Ge2InGaTe5 [P3m1] was studied in rev-vdW-DF2, where its formation energy equals -0.15 eV per atom.